{"formula": "P21/c ZrO2 with 6.25% of the cations replaced by Si and 6.25% by Ti", "case": "stress-free, one quasi-random Zr28Si2Ti2O64 cell", "xc": "GGA-PBEsol", "remark": "not checked against measurements; the monoclinic phase is strongly distorted", "direction-averaged optical permittivity": 5.29}